scheelite-type silver(I) perrhenate, gap: HSE06, wavelength: 1550, thickness: 500 by r2SCAN with spin-orbit coupling, by independent particles and with the shift to HSE06's gap -> spread in the absorption edge across light polarizations with SOC 0.05 eV, absorption coefficient α at λ = 1550 nm (SOC included) 0.00 per μm, high-frequency dielectric constant in the independent-particle approximation with spin-orbit coupling 4.73, Vd (with SOC) 18.5